- BaRhBiO6 in P312, neutral Bi interstitial, 27-atom cell, from the pure elements: HSE06 hybrid DFT (remark: doubtful: it includes the strain energy of another functional's geometry) defect formation energy -2.74 eV
- triclinic Cd5ZnSe6 in P1, triclinic, neutral Se vacancy (VSe) (site 5 of 6), 24-atom cell, μi = μi(pure element): DFT (PBEsol) defect formation energy 2.57 eV